DFT results

RbCu2I2Br (Imm2) by r2SCAN+rVV10 => density 4.84 g/cc, E$_{hull}$ (compound itself excluded from the hull) 62 meV/atom, atomization energy per atom 2.98 eV atom⁻¹
Hf3Zr4GeO16 (P-42m), wavelength: 506 by hybrid DFT (HSE06) => HSE06 refractive index at 506 nm 2.11, optical birefringence at a wavelength of 506 nm based on the HSE06 electronic structure 0.061
Al$_3$Li$_2$KAsP$_3$ (013) (Imm2, no. 44) by r2SCAN+rVV10 (remark: may be polar) => surface energy per unit area 0.77 J/m2
Al$_5$CuTi$_2$ (Pmmm, no. 47) by DFT-PBEsol => bulk modulus B$_0$ 120 GPa
KHf2Pt2BiSb2 (P3m1), temperature: 300 by DFT (r2SCAN) => lattice contribution to the thermal conductivity at 300 K, maximized over direction (Boltzmann equation, r2SCAN functional) 3.33 W/m·K, isotopically pure average lattice thermal conductivity at 300 K (r2SCAN, BTE) 2.43 W/m·K, four-phonon contribution to the total scattering rate of heat-carrying phonons at 300 K (BTE, r2SCAN) 4.0 %, phonon mean free path at 50% cumulative lattice thermal conductivity at 300 K (BTE, r2SCAN) 22.8 nm, r2SCAN-BTE κ$_l$ ∥ a at 300 K 3.33 W/m·K, κ$_{lat}$,b (300 K, BTE, r2SCAN) 3.33 W/m·K
BeInAlS4 (I-4) by DFT (r2SCAN) => magnetization M 0.00 Bohr magnetons per atom
CaLa3Rh4O14 (Pmna) by DFT (r2SCAN) (remark: the magnetic order is undecided) => maximum local moment m$_{max}$ 0.60 Bohr magnetons, volume magnetization μ$_{0M}$ 0.00 T, absolute DOS spin polarization at E$_F$ 0.00 %, min(E$_{non}$-FM) − E$_{FM}$ -3 meV per magnetic atom
Zr$_4$S$_5$ (C2/m, no. 12) by DFT (r2SCAN) => mean atomic volume 19.6 Å³ per atom
ZnCu$_2$Pt$_3$H$_2$ (P4/mmm, no. 123), spin-orbit: if heavy by Eliashberg theory (on r2SCAN's linear response, with PBEsol's spin-orbit correction) => intrinsic coherence length ξ$_0$ (r²SCAN, SOC-corrected where applicable) 278 nm, spread of the SC gap Δ(k) over the FS (r2SCAN, incl. any SOC correction) 211 %, λ⟨ω²⟩ (r2SCAN, with any SOC correction) 1628 meV²
GaNb$_2$N (P6$_3$/mmc, no. 194) by DFT (r2SCAN) => formation energy -0.69 eV atom⁻¹
MoNb$_3$Na$_3$Te$_8$ (P6$_3$/mmc, no. 194) by r2SCAN+rVV10 => formation energy -0.67 eV atom⁻¹
Re$_2$WTi (10$\bar{1}$1) (R$\bar{3}$m, no. 166) by DFT (r2SCAN) => surface energy per unit area 3.64 J/m2
ZrHf$_2$O$_3$ (P$\bar{6}$2m, no. 189) by DFT (r2SCAN) => density 10.89 g/cc, E$_{hull}$ (compound itself excluded from the hull) 44 meV/atom, atomization energy per atom 7.33 eV atom⁻¹
V$_2$Ti$_2$C$_3$ (Cmmm, no. 65) by DFT (r2SCAN) => density 5.18 g/cc, E$_{hull}$ (compound itself excluded from the hull) 30 meV/atom, atomization energy per atom 6.71 eV atom⁻¹, density of states at the Fermi energy 0.37 per eV per atom
InGa3O6 (Cm) by DFT (r2SCAN) => high-frequency dielectric constant 3.88, frequency of the softest optical mode at the Brillouin-zone center 94 1/cm, highest Γ-point phonon frequency including LO–TO splitting 811 1/cm, lowest polar phonon frequency 94 1/cm, static birefringence 1.17
CuNi$_2$Ba$_2$ (P$\bar{3}$m1, no. 164), spin-orbit: if heavy by DFT (r2SCAN) => α²F-weighted log-average phonon energy from r2SCAN, including any correction for SOC 7.9 meV, electron–phonon coupling constant times mean square phonon energy 27 meV²
NiRuAl2 (Fm-3m), (111) surface, no spin by DFT (r2SCAN) => surface energy per unit area 2.36 J/m2
WLa$_2$O$_6$ (10$\bar{1}$0) (P31c, no. 159) by DFT (r2SCAN) => ionization potential 5.61 eV
CaMg5Ta2O2N6 (Pc) by DFT (r2SCAN) => magnetization M 0.00 Bohr magnetons per atom
half-Heusler BiNiSc, temperature: 300, bands: hse06, carriers: holes, doping: 19 by AMSET without the carriers' screening of phonons (r2SCAN's bands fitted to HSE06's, with spin-orbit coupling) => AMSET-predicted Seebeck coefficient α at n$_h$ = 10¹⁹ cm⁻³ and T = 300 K 256 μV/K, peak thermoelectric power factor (PF) for holes calculated with AMSET at 300 K 36.8 μW/(cm K²), (S²σ)_max for hole doping along the highest-PF axis (AMSET, T = 300 K) 36.8 μW/(cm K²), p-type power factor anisotropy at 300 K (AMSET, best-axis peak over worst-axis value at the same doping) 1.0, ZT_max (p-type, T = 300 K, κ$_{ph}$ assumed) 0.67
NaLiC12 (Pmmm) by DFT (r2SCAN) => formation energy 0.01 eV atom⁻¹
CrIrF6 (R-3) by r2SCAN+U => mean atomic volume 11.8 Å³ per atom
Tb$_2$OBr$_3$ (C2/m, no. 12), start: r²SCAN by G0W0@r2SCAN (remark: 4f levels left out) => minimum direct G0W0 band gap (r2SCAN starting point) 2.12 eV, smallest vertical gap minus band gap by single-shot GW on r2SCAN orbitals 0.17 eV
ScGeSbTe$_4$ (Pnma, no. 62), temperature: 300 by DFT (r2SCAN) => lattice contribution to the thermal conductivity at 300 K, maximized over direction (Boltzmann equation, r2SCAN functional) 1.96 W/m·K, isotopically pure average lattice thermal conductivity at 300 K (r2SCAN, BTE) 1.21 W/m·K, four-phonon contribution to the total scattering rate of heat-carrying phonons at 300 K (BTE, r2SCAN) 11.3 %, phonon mean free path at 50% cumulative lattice thermal conductivity at 300 K (BTE, r2SCAN) 12.9 nm, r2SCAN-BTE κ$_l$ ∥ a at 300 K 0.80 W/m·K, κ$_{lat}$,b (300 K, BTE, r2SCAN) 1.96 W/m·K
Zr$_{12}$O$_{23}$ (20$\bar{1}$) (P1, no. 1) by DFT (r2SCAN) => surface energy per unit area 1.16 J/m2
GaZn$_2$Cu$_3$ (P4/mmm, no. 123) by DFT-PBEsol => shear modulus μ 30 GPa, E-modulus 84 GPa
Ga$_2$O$_3$ (gallium sesquioxide) (Cmc2$_1$, no. 36) by G0W0@r2SCAN (with r2SCAN's spin-orbit coupling added) => calculated smallest direct gap from G0W0 with spin-orbit coupling 5.40 eV, calculated difference between the direct and fundamental band gaps (G0W0+SOC) 0.00 eV
GaVO$_4$ (gallium orthovanadate) (C2/m, no. 12) by r2SCAN+U, of the electrons alone, at long wavelengths => double refraction 0.345, real part of the refractive index 2.254
TaNb2Se (P4/nmm) by DFT-PBEsol => density 10.11 g/cc, E$_{hull}$ (compound itself excluded from the hull) 10 meV/atom, density of states at the Fermi energy 0.67 per eV per atom
NaN3 (I4/mcm) by DFT (r2SCAN) => density 2.17 g/cc, E$_{hull}$ (compound itself excluded from the hull) 21 meV/atom, atomization energy per atom 3.97 eV atom⁻¹ [measured: NaN3 (hexagonal, R-3m): density = 1.846 g/cm³ (293 K)]
BaLa2NbN4F (I4/mcm) by DFT (r2SCAN) => density 6.46 g/cc, E$_{hull}$ (compound itself excluded from the hull) 8 meV/atom, atomization energy per atom 5.96 eV atom⁻¹
Co$_3$Ge$_3$Si$_4$ (211) (Im$\bar{3}$m, no. 229), without spin polarization by DFT (r2SCAN) => work function φ 4.76 eV